fcc indium metal, no spin | r2SCAN | energy of formation: 0.00 eV per atom
V2Nb3Ge (C2, No. 5) | r2SCAN | energy of formation: -0.26 eV per atom
Pd5Ni3Te (C2/m, No. 12) | PBEsol | energy of formation: -0.08 eV per atom
BeMgSi2 (P42/nmc, No. 137) | r2SCAN | energy of formation: 0.13 eV per atom
Cu(OH)Br (P41212) | r2SCAN+rVV10 | energy of formation: -0.74 eV per atom
MnMoC (Pna21, No. 33) | r2SCAN | energy of formation: -0.05 eV per atom
NaFeGa4O8 (Pm) | r2SCAN+U | energy of formation: -2.06 eV per atom
VMnSe3F (P1, No. 1) | r2SCAN+rVV10 | energy of formation: -1.30 eV per atom
Sr2Mn(CO3)F5 (P21/c) | r2SCAN+U | energy of formation: -3.08 eV per atom
Cr3TeSe2 (P63/mmc, No. 194) | r2SCAN+rVV10 | energy of formation: -0.55 eV per atom
GaCo2BiO5 (Pca21, No. 29) | HSE06+D3 | energy of formation: -1.52 eV per atom
NiZrN2 (R-3m) | r2SCAN | energy of formation: -0.74 eV per atom
YTiN2 (P3) | r2SCAN | energy of formation: -1.86 eV per atom
Cu2ZnGe2 (R-3m) | r2SCAN | energy of formation: -0.02 eV per atom
CuPdVP2 (Pmn21, No. 31) | r2SCAN+rVV10 | energy of formation: -0.54 eV per atom
HfAg2GeO5 (P21/c, No. 14) | r2SCAN+rVV10 | energy of formation: -1.94 eV per atom